Computed values

According to HISS + one-dimensional multiphonon theory with HSE06 coupling, a Sn-for-Si substitution in β-Si3N4 (spin-polarized, total moment 0 μB at charge state 0 and 1 μB at charge state -1) (remark: one charge is never the lowest (negative U); near or past the s-wave limit, so it only shows fast capture; such values missed their lab check badly, and real capture can be far faster) has a direct multiphonon electron capture cross-section at 300 K, charge state 0 of 2.8e-15 cm². At the PBEsol level, a Ga-for-Si substitution in MnP-type NiSi (Pnma) (remark: not checked against measurements) shows a defect relaxation volume of 2.3 Å^3, a biaxial strain coefficient of the formation energy, (001) plane, tensile strain positive of -12 meV/% and a dE_f/dε (uniaxial stress ∥ [100], tensile ε > 0) of -13 meV/%. According to r²SCAN + transition-state theory, hydrogen interstitial in low-density a-InGaZnO4 with a density of 5.24 g cm⁻³ (sample #7, 168 atoms) (remark: a learned potential made the glass; the activation energy is too high, to judge by measurements) has a log10(D [cm²/s]) (q = +1, T = 100 °C) of -18.9, a log10(D [cm²/s]) (q = +1, T = 200 °C) of -15.2, a log10(D [cm²/s]) (q = +1, T = 300 °C) of -12.8 and a log10(D [cm²/s]) (q = +1, T = 400 °C) of -11.1. According to HSE06 (partly with r²SCAN force constants) + T-matrix and Boltzmann transport, interstitial V in diamond cubic Si (Fd-3m) (charge +2, 3 unpaired electrons, no free-carrier scattering, 1e20 defects/cm³) (remark: the same calculation in r2SCAN missed its lab check on dopants that give free carriers; leaves out scattering by the defect's spin or reorientation) has a relative decrease in lattice thermal conductivity κL at 300 K of 42 % and a defect contribution to the thermal resistivity at 300 K of 4.1 m K/kW. According to rev-vdW-DF2, CHNH(ads) → CNH(ads) + H(ads) on Si-terminated NbSi2(10-12) (remark: this method missed its lab check) has an activation barrier relative to the adsorbed reactant of 1.02 eV. According to r²SCAN, fcc Rh symmetric tilt Σ5 (210)/[001] GB with Zn solute (Rh substitutional site, 1.2 Å off the boundary plane, 1 solute/0.81 nm²) (remark: this method missed its lab check) has an impurity segregation energy with respect to the substitutional position in bulk Rh (negative = attractive) of -0.25 eV. According to ωB97M-V//ωB97X-D3(BJ), the gas-phase dissociation ZnCl2(NH3)⁻ → ZnCl(NH3)⁻ (as loosely held pieces) + Cl (remark: not checked against measurements) has a D(0 K) of 3.30 eV. At the PBEsol level, Al_Ti in the TiN(001)–m-HfO2(010)–TiN(001) capacitor stack with 3.7 surplus O per nm² (topmost electrode plane facing the oxide at interface 1, 5 N + 1 O ligands, Ns = 9.4×10¹³ cm⁻²) (remark: one site in one model; only its sign was checked against measurements) shows a ΔΦB,n (> 0 when the effective work function increases) of 0.00 eV. At the rev-vdW-DF2 level, SiF3N(CH3)2 adsorbed on Si-terminated hexagonal MoSi2(10-11) shows an intramolecular C–N bond length of the adsorbed species of 1.46 Å, an intramolecular N–Si bond length of the adsorbed species of 1.69 Å and an intramolecular Si–F bond length of the adsorbed species of 1.59 Å. At the r²SCAN level, Cl at the Σ17 (530)[001] symmetrical tilt grain boundary in body-centred cubic Mo (substitutional at the most compressed Mo site, one solute per 0.87 nm²) (remark: this method missed its lab check) shows an impurity segregation energy with respect to the substitutional position in bulk Mo (negative = attractive) of -1.61 eV. According to LDA, anatase TiO2 co-doped with 1 Al on Ti and 1 Cl on O sites per 8 formula units (minimum-energy configuration among those examined, symmetry P1, at zero applied stress, ideal anatase axes ordered a ≤ b) (remark: the same calculation in PBEsol on the r2SCAN+rVV10 structure missed its lab check) has a high-frequency dielectric constant along a of 6.43, an electronic dielectric constant ε∞ along b of 6.16 and a cc component of the high-frequency dielectric tensor ε∞ of 5.94. At the r²SCAN+rVV10 level, HexSH adsorbed on bare Co(0001) (coverage 0.68 per nm², reacted: split into C6H13S (on Co) and H (on Co), 1 S-H bond opened) (remark: this method missed its lab check; other products may be lower) shows a reactive adsorption energy from the gas (negative if exothermic) of -2.91 eV. At the rev-vdW-DF2 level, the AbC/AcB structure of antiparallel (AP) bilayer ZrSe2 (out-of-plane pressure of 2 GPa, stacking labeled bottom to top, anions in uppercase) (remark: not checked against measurements) shows a ΔV (top vacuum − bottom vacuum) of 103.8 mV, an interlayer shear frequency ωS in the rigid-layer model of 18.6 cm^-1, a rigid-layer breathing mode frequency of 44.6 cm^-1 and a difference in mean electrostatic potential at the atomic sites (upper layer minus lower) of 85.3 mV. According to B3LYP-D4/C-PCM, the third intermediate in the aqueous cleavage of the Si-N bond of SiF3-NHSiH3 (a cluster model of silicon nitride) by acetic acid (3 further explicit waters, etchant at 1 mol/L, associative path; at this point: adduct) has a Si-N bond distance (bond to the leaving group) of 1.953 Å, a d(Si–O) of the new bond of 1.645 Å and a ∠(new bond, bond to LG) of 88 deg. According to r²SCAN+rVV10 + harmonic transition-state theory on rescaled r²SCAN geometries and vibrations, H migration by the interstitial mechanism in Ti2CN (I41/amd) (no tunneling, in the fastest direction, along [001], under 1 bar of H2, as if the solution stayed dilute and no compound formed) (remark: not checked against measurements) has a log₁₀ of the permeability Φ (atoms m⁻¹ s⁻¹) at 100 °C of -10.2, a log₁₀ of the permeability Φ (atoms m⁻¹ s⁻¹) at 400 °C of 2.9 and a log₁₀ of the permeability Φ (atoms m⁻¹ s⁻¹) at 800 °C of 9.0. At the rev-vdW-DF2 level, the band of the Hf-Cl stretch of Cl bonded to Hf (one mode per cell) at the reacting site after the step HfCl4 → HfCl3* + Cl* on Ru(0001) with no preadsorbed species (slab model with a cell area of 1.0 nm²) (remark: the product may have lower forms) shows an average length of the stretching bonds of 2.336 Å. At the optB88-vdW//r²SCAN+rVV10 level, the reaction [C2H3O2]* + MoCl5 → Cl* + [C2H3O2]MoCl4* at a full inhibitor layer of acetic acid (bound by AcOH + OH* → C2H3O2* + H2O; 4.5 per nm²) on hydroxylated monoclinic ZrO2(-111), with 4.5 bridging OH per nm² (1.33 nm² cell) (remark: not checked against measurements; in the adsorbed product the ligand only bridges to the surface; other bonds change too) shows an energy change of reaction from isolated reactants to adsorbed products of -0.99 eV. According to HSE06 on r²SCAN geometries, an O atom (bonded to 3 In and 1 Zn at 1.99 to 2.24 Å) in amorphous In-Ga-Zn oxide (In:Ga:Zn = 3:1:1) (defect-free, quenched sample 1) (remark: such values missed their lab check; a learned potential made the glass) has a C_Q(¹⁷O) of 2.84 MHz. At the r²SCAN-D4//PBE0-D3(BJ) level, the gas-phase reaction [SnEt2]2 → 2 SnEt2 shows a dissociation enthalpy ΔH at 298 K of 130.4 kJ/mol. At the optB88-vdW//r²SCAN+rVV10 level, HfCl4 adsorbed on a full inhibitor layer of 1,3-dimethylimidazol-2-ylidene (bound by IMe → C5H7N2* + ½ H2; 3.4 per nm²), less one molecule per cell, on Cu (111), bare (1.48 nm² periodic slab model) (remark: not checked against measurements) shows a molecular adsorption energy (negative if bound) of -0.87 eV. According to r²SCAN on r²SCAN+rVV10 geometries, a surface Ge atom (bonded to 3 Ge, and to O of the adsorbate; 0.7 Å below the adsorbate-free surface's top heavy atom) beside intact adsorbed acetic acid on bare (100)-oriented germanium surface with asymmetric dimers in a primitive (2×2) pattern (coverage = 0.78/nm2) has an initial-state Bader charge of Ge (no core hole) of 0.31 e and a final-state Bader charge of Ge, including the core-hole charge of 0.13 e. At the r²SCAN+rVV10 level, an Ir adatom on W(110) (remark: this method missed its lab check on barriers) shows a minimum activation energy for surface diffusion by hopping of 0.925 eV. At the HSE06 level, a defect pair of an As-for-Si substitution and H in an interstitial position in low quartz (SiO2) (μ_tot(q = -1) = 1 μB, μ_tot(q = -2) = 0 μB, q = -2 in a metastable atomic configuration) (remark: it has rearranged away from the named sites; one charge is never the lowest (negative U); the pair isn't bound at some charges; one vibration describes it poorly; such barriers missed their lab check, and real ones can be far lower) shows an Eb,n (classical, CC diagram, q = -1 before capture) of 0.29 eV and a Marcus barrier for electron capture in charge state -1 of 0.25 eV. According to r²SCAN ΔSCF on r²SCAN+rVV10 geometries, a fluorinated (0001)-oriented α-Al2O3 slab with 15.3 F atoms per nm² in bridging positions (remark: its lab check passed, but had no case like this; its calibration, in a metal, may not carry over) has an Al 2p3/2 binding energy (interior line, about 3 Å deep, referenced to the vacuum level, calibrated to one measured line) of 81.38 eV. At the transition-state theory on optB88-vdW//r²SCAN+rVV10 level, the reaction HfCl4 → HfCl4* (between the inhibitors) at a full inhibitor layer of ethanol (bound by EtOH → C2H5O* + ½ H2; 6.7 per nm²), less one molecule per cell, on TiN(100) (clean surface) (surface cell area 1.78 nm², p = 10 Pa) (remark: not checked against measurements; from a constrained structure, not a true saddle; the top may be a constrained point on the way into the layer; with estimated vibrations) shows a log k (base 10, k in s⁻¹) for the surface reaction from the adsorbed state at 250 °C of 9.5. At the PBE0-D3(BJ)/SMD//B3LYP-D4 level, the aqueous cleavage of the Si-O bond of Si(OCH3)2(CH=CH2)-OCH3 by OH⁻ (associative attack at 1 molar etchant, with 3 more water molecules included explicitly) (remark: this method missed its lab check; the change with temperature is unreliable) shows a log10 of the per-bond transition state theory rate in s⁻¹ at 80 °C in 1 M etchant of 0.0. At the PBE0-D3(BJ)//ωB97X-D3(BJ) level, gaseous BH2(NHtBu) (name: (tert-butylamino)borane) (remark: not checked against measurements) shows an adiabatic ionization energy of 9.12 eV. According to r²SCAN+rVV10, a shorted capacitor of tetragonal (P4mm) BaTiO3 (001) between Pt(001) electrodes (16 cation planes thick, ending in TiO2 below and BaO above, fcc Pt strained to fit the film, abrupt single-domain model, polarized toward the top interface) (remark: not checked against measurements) has an out-of-plane electric field E_film (negative if opposed to the polarization P) of 2.0 MV/cm. According to r²SCAN, a Cu-for-Si substitution in beta-SiC (remark: the spin is unsure) has a number of unpaired electrons (q = 0) of 3, a number of unpaired electrons (q = -1) of 2, a number of unpaired electrons (q = -2) of 1, a m_loc(Cu), q = 0, PAW-sphere projection of 0.66 Bohr magnetons, a m_loc(Cu), q = -1, PAW-sphere projection of 0.54 Bohr magnetons and a m_loc(Cu), q = -2, PAW-sphere projection of 0.35 Bohr magnetons. According to rev-vdW-DF2, the sublimation 1/4 Ir4F20(s) → IrF5(g) (molecular crystal, space group P21/c, 2 formula units per primitive cell, hypothetical packing copied from the Rh analogue) (remark: this method missed its lab check on differences between like compounds; this functional's sublimation energies depend on the pseudopotentials) has a static sublimation energy without vibrational contributions of 165.3 kJ/mol and a solid-to-gas enthalpy change at 298 K of 159.9 kJ/mol. At the ωB97M-V//ωB97X-D3(BJ) level, cleavage of the MoF3Cl2–F bond in gas-phase MoF4Cl2 (remark: not checked against measurements) shows a bond dissociation energy at 0 K of 3.00 eV. At the ωB97X-D3(BJ) level, gaseous TeO2(OH)2⁺ (doublet, cation of: dihydroxodioxotellurium) shows a charge on the Te atom from Hirshfeld population analysis (HPA) of 1.10 e, a lowest Hirshfeld charge q(O) of any O atom bonded only to the central Te of -0.25 e, a most positive Hirshfeld partial charge on a single terminal O at the Te centre of -0.01 e, a Hirshfeld charge on each OH ligand of 0.08 e, a Hirshfeld spin population on the Te atom of 0.04 and a min. Hirshfeld spin pop. per terminal O on central Te of 0.03.